DFT results

DFT (r2SCAN) gives CoKS₃Ta [P2₁/m] a ħω_p of 1.45 eV, an RMS Fermi velocity of 3.18 ×10⁵ m/s, a resistivity–mean free path product (ρλ) of 77.7 ×10⁻¹⁶ Ω m², a minimum plasma energy ħω_p of 0.29 eV, a maximum plasma energy ħω_p of 2.21 eV and a resistivity × MFP along the best axis of 35.7 ×10⁻¹⁶ Ω m². DFT (r2SCAN) predicts that AsPTiZr [P6₃mc] has a ħω_p of 2.65 eV, an RMS Fermi velocity of 3.86 ×10⁵ m/s, a resistivity–mean free path product (ρλ) of 29.0 ×10⁻¹⁶ Ω m², a minimum plasma energy ħω_p of 2.01 eV, a maximum plasma energy ħω_p of 2.92 eV and a resistivity × MFP along the best axis of 24.9 ×10⁻¹⁶ Ω m². DFT (r2SCAN) gives Ni₃SiZr₂ [R3̄m] a ħω_p of 3.13 eV, an RMS Fermi velocity of 2.49 ×10⁵ m/s, a resistivity–mean free path product (ρλ) of 13.9 ×10⁻¹⁶ Ω m², a minimum plasma energy ħω_p of 2.72 eV, a maximum plasma energy ħω_p of 3.32 eV and a resistivity × MFP along the best axis of 12.4 ×10⁻¹⁶ Ω m². DFT (r2SCAN) predicts that InP₂Sc₆Se₃ [C2/m] has a ħω_p of 2.85 eV, an RMS Fermi velocity of 4.30 ×10⁵ m/s, a resistivity–mean free path product (ρλ) of 27.5 ×10⁻¹⁶ Ω m², a minimum plasma energy ħω_p of 2.42 eV, a maximum plasma energy ħω_p of 3.08 eV and a resistivity × MFP along the best axis of 23.7 ×10⁻¹⁶ Ω m². r²SCAN+rVV10 gives CNbTaTe₂ [P3m1] a ħω_p of 2.38 eV, an RMS Fermi velocity of 4.95 ×10⁵ m/s, a resistivity–mean free path product (ρλ) of 45.3 ×10⁻¹⁶ Ω m², a minimum plasma energy ħω_p of 0.97 eV, a maximum plasma energy ħω_p of 2.84 eV and a resistivity × MFP along the best axis of 32.6 ×10⁻¹⁶ Ω m². DFT (r2SCAN) predicts that Au₃Ca₃Ga₈ [C2/m] has a ħω_p of 4.03 eV, an RMS Fermi velocity of 6.61 ×10⁵ m/s, a resistivity–mean free path product (ρλ) of 21.0 ×10⁻¹⁶ Ω m², a minimum plasma energy ħω_p of 3.49 eV, a maximum plasma energy ħω_p of 4.87 eV and a resistivity × MFP along the best axis of 14.5 ×10⁻¹⁶ Ω m². DFT (r2SCAN) gives ordered CaIn₁.₅Ga₀.₅ [Pmm2] a ħω_p of 5.60 eV, an RMS Fermi velocity of 8.52 ×10⁵ m/s, a resistivity–mean free path product (ρλ) of 13.9 ×10⁻¹⁶ Ω m², a minimum plasma energy ħω_p of 4.75 eV, a maximum plasma energy ħω_p of 6.81 eV and a resistivity × MFP along the best axis of 9.81 ×10⁻¹⁶ Ω m². DFT (r2SCAN) gives CaGe₄Ir₂Y [Immm] a ħω_p of 3.35 eV, an RMS Fermi velocity of 5.17 ×10⁵ m/s, a resistivity–mean free path product (ρλ) of 24.5 ×10⁻¹⁶ Ω m², a minimum plasma energy ħω_p of 2.38 eV, a maximum plasma energy ħω_p of 4.66 eV and a resistivity × MFP along the best axis of 14.0 ×10⁻¹⁶ Ω m². DFT (r2SCAN) gives Ag₃Al₃Ca [P2₁/m] a ħω_p of 4.96 eV, an RMS Fermi velocity of 7.49 ×10⁵ m/s, a resistivity–mean free path product (ρλ) of 15.9 ×10⁻¹⁶ Ω m², a minimum plasma energy ħω_p of 4.33 eV, a maximum plasma energy ħω_p of 5.66 eV and a resistivity × MFP along the best axis of 11.9 ×10⁻¹⁶ Ω m². DFT (r2SCAN) gives BaRh2Ga2 [I4/mmm] a ħω_p of 2.71 eV, an RMS Fermi velocity of 4.42 ×10⁵ m/s, a resistivity–mean free path product (ρλ) of 32.6 ×10⁻¹⁶ Ω m², a minimum plasma energy ħω_p of 2.71 eV, a maximum plasma energy ħω_p of 2.72 eV and a resistivity × MFP along the best axis of 28.3 ×10⁻¹⁶ Ω m². r²SCAN+rVV10 gives Au₂Te₂Y₅ [Cmce] a ħω_p of 1.33 eV, an RMS Fermi velocity of 1.66 ×10⁵ m/s, a resistivity–mean free path product (ρλ) of 51.4 ×10⁻¹⁶ Ω m², a minimum plasma energy ħω_p of 0.97 eV, a maximum plasma energy ħω_p of 1.56 eV and a resistivity × MFP along the best axis of 38.3 ×10⁻¹⁶ Ω m². DFT (r2SCAN) gives Ca3Ga2Al3 [P63/mmc] a ħω_p of 3.50 eV, an RMS Fermi velocity of 5.74 ×10⁵ m/s, a resistivity–mean free path product (ρλ) of 23.7 ×10⁻¹⁶ Ω m², a minimum plasma energy ħω_p of 3.35 eV, a maximum plasma energy ħω_p of 3.58 eV and a resistivity × MFP along the best axis of 23.0 ×10⁻¹⁶ Ω m². DFT (r2SCAN) predicts that AsSc₄Se₃ [I4/mmm] has a ħω_p of 4.57 eV, an RMS Fermi velocity of 6.05 ×10⁵ m/s, a resistivity–mean free path product (ρλ) of 14.9 ×10⁻¹⁶ Ω m², a minimum plasma energy ħω_p of 2.69 eV, a maximum plasma energy ħω_p of 5.27 eV and a resistivity × MFP along the best axis of 11.4 ×10⁻¹⁶ Ω m². r²SCAN+rVV10 gives AmSe₃Tl₃ [P2₁/m] a ħω_p of 1.06 eV, an RMS Fermi velocity of 1.96 ×10⁵ m/s, a resistivity–mean free path product (ρλ) of 93.9 ×10⁻¹⁶ Ω m², a minimum plasma energy ħω_p of 0.38 eV, a maximum plasma energy ħω_p of 1.74 eV and a resistivity × MFP along the best axis of 36.9 ×10⁻¹⁶ Ω m². DFT (r2SCAN) predicts that Hf₃Ir₁₂Sc [P4/mmm] has a ħω_p of 5.44 eV, an RMS Fermi velocity of 4.45 ×10⁵ m/s, a resistivity–mean free path product (ρλ) of 8.39 ×10⁻¹⁶ Ω m², a minimum plasma energy ħω_p of 5.01 eV, a maximum plasma energy ħω_p of 5.64 eV and a resistivity × MFP along the best axis of 7.81 ×10⁻¹⁶ Ω m². DFT (r2SCAN) gives V2Pd8Sb [C2/m] a ħω_p of 2.10 eV, an RMS Fermi velocity of 2.04 ×10⁵ m/s, a resistivity–mean free path product (ρλ) of 24.9 ×10⁻¹⁶ Ω m², a minimum plasma energy ħω_p of 1.98 eV, a maximum plasma energy ħω_p of 2.22 eV and a resistivity × MFP along the best axis of 22.7 ×10⁻¹⁶ Ω m². DFT (r2SCAN) predicts that Pd₂Pt₅Sc₅ [C2/m] has a ħω_p of 3.80 eV, an RMS Fermi velocity of 4.34 ×10⁵ m/s, a resistivity–mean free path product (ρλ) of 16.2 ×10⁻¹⁶ Ω m², a minimum plasma energy ħω_p of 3.35 eV, a maximum plasma energy ħω_p of 4.13 eV and a resistivity × MFP along the best axis of 13.7 ×10⁻¹⁶ Ω m². DFT (r2SCAN) gives Au₃Mg₂Y [P3̄m1] a ħω_p of 4.85 eV, an RMS Fermi velocity of 6.39 ×10⁵ m/s, a resistivity–mean free path product (ρλ) of 14.6 ×10⁻¹⁶ Ω m², a minimum plasma energy ħω_p of 3.94 eV, a maximum plasma energy ħω_p of 5.25 eV and a resistivity × MFP along the best axis of 12.6 ×10⁻¹⁶ Ω m². DFT (r2SCAN) gives Ni₄P₄Sc₃ [Immm] a ħω_p of 2.62 eV, an RMS Fermi velocity of 3.47 ×10⁵ m/s, a resistivity–mean free path product (ρλ) of 27.0 ×10⁻¹⁶ Ω m², a minimum plasma energy ħω_p of 1.87 eV, a maximum plasma energy ħω_p of 3.16 eV and a resistivity × MFP along the best axis of 19.3 ×10⁻¹⁶ Ω m². DFT (r2SCAN) predicts that Pt7BiSb2 [I4/mmm] has a ħω_p of 3.59 eV, an RMS Fermi velocity of 5.85 ×10⁵ m/s, a resistivity–mean free path product (ρλ) of 23.7 ×10⁻¹⁶ Ω m², a minimum plasma energy ħω_p of 3.33 eV, a maximum plasma energy ħω_p of 3.72 eV and a resistivity × MFP along the best axis of 21.9 ×10⁻¹⁶ Ω m². DFT (r2SCAN) gives Ca₂Cu₄PSi₃ [P4mm] a ħω_p of 4.82 eV, an RMS Fermi velocity of 7.35 ×10⁵ m/s, a resistivity–mean free path product (ρλ) of 16.3 ×10⁻¹⁶ Ω m², a minimum plasma energy ħω_p of 4.06 eV, a maximum plasma energy ħω_p of 5.16 eV and a resistivity × MFP along the best axis of 14.8 ×10⁻¹⁶ Ω m². DFT (r2SCAN) gives Ba₂Pd₉Sr [R3̄m] a ħω_p of 2.53 eV, an RMS Fermi velocity of 2.48 ×10⁵ m/s, a resistivity–mean free path product (ρλ) of 24.7 ×10⁻¹⁶ Ω m², a minimum plasma energy ħω_p of 1.97 eV, a maximum plasma energy ħω_p of 2.77 eV and a resistivity × MFP along the best axis of 21.4 ×10⁻¹⁶ Ω m². r²SCAN+rVV10 gives YPuBr5 [P21/m] a ħω_p of 0.36 eV, an RMS Fermi velocity of 1.23 ×10⁵ m/s, a resistivity–mean free path product (ρλ) of 524 ×10⁻¹⁶ Ω m², a minimum plasma energy ħω_p of 0.10 eV, a maximum plasma energy ħω_p of 0.59 eV and a resistivity × MFP along the best axis of 197 ×10⁻¹⁶ Ω m². DFT (r2SCAN) gives Nb2Au [I4/mmm] a ħω_p of 6.08 eV, an RMS Fermi velocity of 6.64 ×10⁵ m/s, a resistivity–mean free path product (ρλ) of 9.42 ×10⁻¹⁶ Ω m², a minimum plasma energy ħω_p of 5.59 eV, a maximum plasma energy ħω_p of 6.31 eV and a resistivity × MFP along the best axis of 8.21 ×10⁻¹⁶ Ω m². r²SCAN+rVV10 predicts that Hf₂PS₂ [R3̄m] has a ħω_p of 3.89 eV, an RMS Fermi velocity of 6.71 ×10⁵ m/s, a resistivity–mean free path product (ρλ) of 22.3 ×10⁻¹⁶ Ω m², a minimum plasma energy ħω_p of 1.08 eV, a maximum plasma energy ħω_p of 4.70 eV and a resistivity × MFP along the best axis of 15.3 ×10⁻¹⁶ Ω m². DFT (r2SCAN) predicts that Y2Rh5Zn2Ga [P4/mbm] has a ħω_p of 3.92 eV, an RMS Fermi velocity of 4.19 ×10⁵ m/s, a resistivity–mean free path product (ρλ) of 14.4 ×10⁻¹⁶ Ω m², a minimum plasma energy ħω_p of 3.12 eV, a maximum plasma energy ħω_p of 5.15 eV and a resistivity × MFP along the best axis of 8.21 ×10⁻¹⁶ Ω m². DFT (r2SCAN) gives N₄ScY₂Zr [P2/m] a ħω_p of 4.96 eV, an RMS Fermi velocity of 9.12 ×10⁵ m/s, a resistivity–mean free path product (ρλ) of 18.3 ×10⁻¹⁶ Ω m², a minimum plasma energy ħω_p of 4.78 eV, a maximum plasma energy ħω_p of 5.09 eV and a resistivity × MFP along the best axis of 17.7 ×10⁻¹⁶ Ω m². DFT (r2SCAN) gives BiP₂Sc₄ [Cmcm] a ħω_p of 2.20 eV, an RMS Fermi velocity of 2.56 ×10⁵ m/s, a resistivity–mean free path product (ρλ) of 27.8 ×10⁻¹⁶ Ω m², a minimum plasma energy ħω_p of 1.17 eV, a maximum plasma energy ħω_p of 2.66 eV and a resistivity × MFP along the best axis of 19.0 ×10⁻¹⁶ Ω m². DFT (r2SCAN) gives Ga₂Pd₆Sc [C2/m] a ħω_p of 4.82 eV, an RMS Fermi velocity of 5.99 ×10⁵ m/s, a resistivity–mean free path product (ρλ) of 13.3 ×10⁻¹⁶ Ω m², a minimum plasma energy ħω_p of 4.15 eV, a maximum plasma energy ħω_p of 5.23 eV and a resistivity × MFP along the best axis of 11.4 ×10⁻¹⁶ Ω m². DFT (r2SCAN) predicts that Ta4Rh5Ga [Pmmm] has a ħω_p of 5.47 eV, an RMS Fermi velocity of 5.12 ×10⁵ m/s, a resistivity–mean free path product (ρλ) of 9.08 ×10⁻¹⁶ Ω m², a minimum plasma energy ħω_p of 3.00 eV, a maximum plasma energy ħω_p of 6.71 eV and a resistivity × MFP along the best axis of 6.03 ×10⁻¹⁶ Ω m². DFT (r2SCAN) gives GaIn₆Sn₅ [Immm] a ħω_p of 5.93 eV, an RMS Fermi velocity of 9.28 ×10⁵ m/s, a resistivity–mean free path product (ρλ) of 13.8 ×10⁻¹⁶ Ω m², a minimum plasma energy ħω_p of 5.46 eV, a maximum plasma energy ħω_p of 6.66 eV and a resistivity × MFP along the best axis of 11.1 ×10⁻¹⁶ Ω m². DFT (r2SCAN) predicts that Cu₅Pd₄Sb [P1̄] has a ħω_p of 4.86 eV, an RMS Fermi velocity of 6.64 ×10⁵ m/s, a resistivity–mean free path product (ρλ) of 14.5 ×10⁻¹⁶ Ω m², a minimum plasma energy ħω_p of 3.87 eV, a maximum plasma energy ħω_p of 5.99 eV and a resistivity × MFP along the best axis of 9.97 ×10⁻¹⁶ Ω m².